Calculated properties

Within PET-OMat-S (machine-learned potential), cubic intermetallic HfZrMoRh (F-43m) is found to have an arithmetic mean of the Voigt and Reuss shear moduli of 65.85 GPa, a VRH Young's modulus of 174.5 GPa, a single-crystal elastic constant C11 of 284.9 GPa, a single-crystal elastic constant C12 of 106.2 GPa, a single-crystal elastic constant C44 of 53.60 GPa and a ν (Hill average) of 0.325. monoclinic ordered Al0.25In0.75P0.75Sb0.25 (Pm) ([100] axis strained uniaxially by -1.2%) was studied in r2SCAN meta-GGA, where its d_max from In to its first coordination shell equals 2.789 angstrom and its mean transverse normal strain equals 0.415 %.